non-crystalline In2O3, O atom (neighbours In at 2.13 Å (which has 6 O), In at 2.13 Å (5 O), In at 2.21 Å (6 O), In at 2.31 Å (5 O); 2.99 Å from the defect) at an O vacancy holding one H (charge +1; as H on metal; the missing O was bonded to 4 In; nearest metals In at 2.2 Å, In at 2.2 Å, In at 2.4 Å, In at 2.6 Å and In at 3.6 Å) by r2SCAN ΔSCF (remark: not checked against measurements; a learned potential made the glass; includes a lasting rearrangement of the glass; without the cell's charged background, about 0.2 eV higher per unit of positive charge) -> O 1s chemical shift in binding energy, referenced to the average of all O sites in the defect-free film -0.07 eV
amorphous 2:2:1 indium-gallium-zinc oxide, In atom (bonded to 5 O at 2.08 to 2.58 Å), non-defective cell, melt-quench realization 5 by r2SCAN with semicore states (remark: such values missed their lab check, which had only other elements; a learned potential made the glass) -> QCC C_Q for In-115 -213 MHz